Task: estimate the r²SCAN+rVV10 result for a surface Hf atom (bonded to 4 O and 3 Cl; 2.1 Å below the surface's top heavy atom; one of 3 alike) of chlorinated monoclinic HfO2(-111), with 2.3 terminal Cl and 6.9 bridging Cl per nm².
Answer: shortest Hf–O bond length 2.01 Å, longest Hf-O bond distance 2.18 Å, shortest Hf–Cl bond length 2.56 Å and longest Hf-Cl bond distance 2.68 Å